Computed values

Pnma TlAgTe(100) on Fd-3m magnesium scandium sulfide (100); r2SCAN+rVV10 with HSE06 band edges; valence offset (film less substrate): 1.97 eV; conduction offset (film less substrate): 0.239 eV
Fm-3m BaSe(100) on Pmc21 AlGaN2(100) [wurtzite (11-20)], fit 2; r2SCAN+rVV10 with HSE06 band edges; valence offset (film less substrate): 0.758 eV; conduction offset (film less substrate): -0.964 eV
F-43m aluminum phosphide (110) on R-3m KLaO2(10-14); r2SCAN+rVV10 with HSE06 band edges; valence offset (film less substrate): 1.78 eV; conduction offset (film less substrate): -1.09 eV
P4/nmm calcium hydride chloride (001) on I4/m barium calcium tungstate (110); r2SCAN+rVV10 with HSE06 band edges; valence offset (film less substrate): -0.743 eV; conduction offset (film less substrate): -0.0661 eV
Fm-3m manganese(II) oxide (100) on F-43m cadmium sulfide (110); r2SCAN+rVV10 with HSE06 band edges; valence offset (film less substrate): 0.702 eV; conduction offset (film less substrate): 1.60 eV
Fm-3m YN(100) on Pnma NdScO3(101); r2SCAN+rVV10 with HSE06 band edges (remark: 4f levels left out); valence offset (film less substrate): 1.73 eV; conduction offset (film less substrate): -3.32 eV
I4/mmm Sr3Ti2O7(001) on F-43m gallium arsenide (100); r2SCAN+rVV10 with HSE06 band edges; valence offset (film less substrate): -2.93 eV; conduction offset (film less substrate): -0.782 eV
Pnma barium iodide (001) on Pnma yttrium chromite (110); r2SCAN+rVV10 with HSE06 band edges; valence offset (film less substrate): -0.602 eV; conduction offset (film less substrate): -1.14 eV
Fm-3m SnF3(111) on P-31m InSiTe3(0001); r2SCAN+rVV10 with HSE06 band edges; valence offset (film less substrate): -1.60 eV; conduction offset (film less substrate): 1.50 eV
Pnma strontium carbonate (001) on P6_3/mmc molybdenum diselenide (0001); r2SCAN+rVV10 with HSE06 band edges; valence offset (film less substrate): -0.449 eV; conduction offset (film less substrate): 4.55 eV
Fm-3m lead sulfide (110) on C2/m barium bismuthate (010), coincidence cell 3; r2SCAN+rVV10 with HSE06 band edges; valence offset (film less substrate): 0.539 eV; conduction offset (film less substrate): 0.394 eV
P-3m1 calcium iodide (0001) on R-3m sodium yttrium sulfide (0001); r2SCAN+rVV10 with HSE06 band edges; valence offset (film less substrate): -2.79 eV; conduction offset (film less substrate): -1.70 eV
Fm-3m zirconia(111) on P-3m1 hafnium disulfide (0001); r2SCAN+rVV10 with HSE06 band edges; valence offset (film less substrate): -0.420 eV; conduction offset (film less substrate): 2.73 eV
Fddd scandium(III) sulfide (001) on Cmcm Gd3NbO7(100); r2SCAN+rVV10 with HSE06 band edges (remark: 4f levels left out); valence offset (film less substrate): 1.77 eV; conduction offset (film less substrate): -0.554 eV
P-4m2 InGaSb2(100) [zincblende (110)] on Pbcn aluminum tantalate (010); r2SCAN+rVV10 with HSE06 band edges; valence offset (film less substrate): 3.18 eV; conduction offset (film less substrate): -1.69 eV
P63/mmc CuScO2(11-20) on P4/nmm ThOS(001); r2SCAN+rVV10 with HSE06 band edges; valence offset (film less substrate): 0.560 eV; conduction offset (film less substrate): 2.37 eV
C2/m indium germanate (010) on C2/m yttrium disilicate (010), coincidence cell 2; r2SCAN+rVV10 with HSE06 band edges; valence offset (film less substrate): -0.426 eV; conduction offset (film less substrate): -3.17 eV
R-3m RbSmSe2(10-14) on Fd-3m silicon(110); r2SCAN+rVV10 with HSE06 band edges (remark: 4f levels left out); valence offset (film less substrate): -1.62 eV; conduction offset (film less substrate): -0.220 eV
F-43m YNiSb(100) on Fm-3m sodium iodide (100); r2SCAN+rVV10 with HSE06 band edges; valence offset (film less substrate): 3.51 eV; conduction offset (film less substrate): -0.559 eV
Pa-3 MgSe2(110) on Cc Cu2SiS3(010); r2SCAN+rVV10 with HSE06 band edges; valence offset (film less substrate): -0.408 eV; conduction offset (film less substrate): -0.248 eV
C2/c zirconium molybdate (001) on F-43m indium antimonide (110); r2SCAN+rVV10 with HSE06 band edges; valence offset (film less substrate): -3.84 eV; conduction offset (film less substrate): 0.398 eV
Fm-3m PbS(100) on Pnnm FeAs2(101); r2SCAN+rVV10 with HSE06 band edges; valence offset (film less substrate): 0.0401 eV; conduction offset (film less substrate): -0.840 eV
P4_2/mnm cobalt(II) fluoride (100) on P6_3/m silicon nitride (10-10); r2SCAN+rVV10 with HSE06 band edges; valence offset (film less substrate): 0.330 eV; conduction offset (film less substrate): -0.494 eV
I41/a CaWO4(001) on F-43m BN(100); r2SCAN+rVV10 with HSE06 band edges; valence offset (film less substrate): -1.37 eV; conduction offset (film less substrate): -1.58 eV